Computed values

LaScOS2 (space group P4/nmm) by MACE-MPA-0 (machine-learned potential) -> elastic stiffness constant C44 32.05 GPa, Poisson's ratio from the Hill-averaged bulk and shear moduli 0.285, longitudinal sound speed in the polycrystalline material 5.596 km s⁻¹, transverse sound velocity v_t of the polycrystalline aggregate 3.070 km s⁻¹, Debye temperature from elastic wave velocities 372.0 K
ZnSc2SnO6 (space group R3) by MACE-MPA-0 (machine-learned potential) -> elastic stiffness constant C44 52.99 GPa, Poisson's ratio from the Hill-averaged bulk and shear moduli 0.316, longitudinal sound speed in the polycrystalline material 6.598 km s⁻¹, transverse sound velocity v_t of the polycrystalline aggregate 3.420 km s⁻¹, Debye temperature from elastic wave velocities 497.6 K
Ti2Te (space group P63/mmc) by PET-OMat-S (machine-learned potential) -> elastic stiffness constant C44 66.35 GPa, Poisson's ratio from the Hill-averaged bulk and shear moduli 0.263, longitudinal sound speed in the polycrystalline material 4.994 km s⁻¹, transverse sound velocity v_t of the polycrystalline aggregate 2.833 km s⁻¹, Debye temperature from elastic wave velocities 344.0 K
Mn5NiCu4 (space group P3m1) by SevenNet-0 (machine-learned potential) (remark: not the ground state) -> elastic stiffness constant C44 53.09 GPa, Poisson's ratio from the Hill-averaged bulk and shear moduli 0.359, longitudinal sound speed in the polycrystalline material 5.225 km s⁻¹, transverse sound velocity v_t of the polycrystalline aggregate 2.447 km s⁻¹, Debye temperature from elastic wave velocities 364.1 K
GdKSe2 (space group R-3m) by MACE-MPA-0 (machine-learned potential) -> elastic stiffness constant C44 18.10 GPa, Poisson's ratio from the Hill-averaged bulk and shear moduli 0.231, longitudinal sound speed in the polycrystalline material 3.546 km s⁻¹, transverse sound velocity v_t of the polycrystalline aggregate 2.096 km s⁻¹, Debye temperature from elastic wave velocities 221.6 K
As4Te2S (space group R-3m) by rVV10 -> elastic stiffness constant C44 25.81 GPa, Poisson's ratio from the Hill-averaged bulk and shear moduli 0.252
ordered CsBaAs0.5Sb0.5 (space group P4mm) by SevenNet-0 (machine-learned potential) (remark: doubtful: it relaxed to a cell whose proportions differ from the given one's by over 8%) -> elastic stiffness constant C44 6.36 GPa, Poisson's ratio from the Hill-averaged bulk and shear moduli 0.299, longitudinal sound speed in the polycrystalline material 2.431 km s⁻¹, transverse sound velocity v_t of the polycrystalline aggregate 1.301 km s⁻¹, Debye temperature from elastic wave velocities 117.6 K
BaAu2Si (space group P63/mmc) by MACE-MPA-0 (machine-learned potential) -> elastic stiffness constant C44 14.69 GPa, Poisson's ratio from the Hill-averaged bulk and shear moduli 0.354, longitudinal sound speed in the polycrystalline material 2.816 km s⁻¹, transverse sound velocity v_t of the polycrystalline aggregate 1.337 km s⁻¹, Debye temperature from elastic wave velocities 152.4 K
In4GeBi2Te (space group I-42m), on the lattice of In4GeSb2Te by PBEsol -> elastic stiffness constant C44 20.08 GPa, Poisson's ratio from the Hill-averaged bulk and shear moduli 0.350, longitudinal sound speed in the polycrystalline material 3.207 km s⁻¹, transverse sound velocity v_t of the polycrystalline aggregate 1.541 km s⁻¹, Debye temperature from elastic wave velocities 160.1 K
Cd3Hg2S4Se (space group I-4m2) by Stillinger-Weber (force field) -> elastic stiffness constant C44 35.79 GPa, Poisson's ratio from the Hill-averaged bulk and shear moduli 0.275, longitudinal sound speed in the polycrystalline material 4.093 km s⁻¹, transverse sound velocity v_t of the polycrystalline aggregate 2.280 km s⁻¹, Debye temperature from elastic wave velocities 256.7 K
Cd2HgSe2Te (space group P3m1) by Stillinger-Weber (force field) -> elastic stiffness constant C44 21.08 GPa, Poisson's ratio from the Hill-averaged bulk and shear moduli 0.296, longitudinal sound speed in the polycrystalline material 3.436 km s⁻¹, transverse sound velocity v_t of the polycrystalline aggregate 1.850 km s⁻¹, Debye temperature from elastic wave velocities 198.7 K
Zr4AuC2As (space group P-6m2) by PET-OMat-S (machine-learned potential) -> elastic stiffness constant C44 67.00 GPa, Poisson's ratio from the Hill-averaged bulk and shear moduli 0.303, longitudinal sound speed in the polycrystalline material 5.387 km s⁻¹, transverse sound velocity v_t of the polycrystalline aggregate 2.864 km s⁻¹, Debye temperature from elastic wave velocities 371.8 K
ordered Mg0.5Hg0.5SnAs2 (space group I-4) by GAM -> elastic stiffness constant C44 29.69 GPa, Poisson's ratio from the Hill-averaged bulk and shear moduli 0.259, longitudinal sound speed in the polycrystalline material 3.631 km s⁻¹, transverse sound velocity v_t of the polycrystalline aggregate 2.070 km s⁻¹, Debye temperature from elastic wave velocities 219.4 K
ordered BaMo0.5W0.5O3 (space group Fm-3m) by r2SCAN -> elastic stiffness constant C44 79.59 GPa, largest atomic spin magnetic moment 1.932 μ_B, Poisson's ratio from the Hill-averaged bulk and shear moduli 0.278, longitudinal sound speed in the polycrystalline material 6.133 km s⁻¹, transverse sound velocity v_t of the polycrystalline aggregate 3.400 km s⁻¹, Debye temperature from elastic wave velocities 473.0 K
In4AlP3Bi2 (space group I-4m2) by MACE-MPA-0 (machine-learned potential) -> elastic stiffness constant C44 27.28 GPa, Poisson's ratio from the Hill-averaged bulk and shear moduli 0.335, longitudinal sound speed in the polycrystalline material 3.872 km s⁻¹, transverse sound velocity v_t of the polycrystalline aggregate 1.930 km s⁻¹, Debye temperature from elastic wave velocities 207.4 K
La2NdAg (space group I4/mmm) by PET-OMat-S (machine-learned potential) -> elastic stiffness constant C44 26.45 GPa, Poisson's ratio from the Hill-averaged bulk and shear moduli 0.263, longitudinal sound speed in the polycrystalline material 2.809 km s⁻¹, transverse sound velocity v_t of the polycrystalline aggregate 1.593 km s⁻¹, Debye temperature from elastic wave velocities 166.6 K